Calculated properties

r2SCAN predicts that an extra O atom in amorphous ZrB2 (in one cell, at the most stable site, with nearby atoms Zr 2.15, Zr 2.16, Zr 2.16, Zr 2.30, Zr 2.49 Å away, without zero-point energy) (remark: not checked against measurements; a most stable site has a host atom moved to another place, and a lower one may have been missed; a learned potential made the glass) has an energy of solution per solute atom at the most favorable site with respect to gas-phase triplet O₂ of -4.18 eV.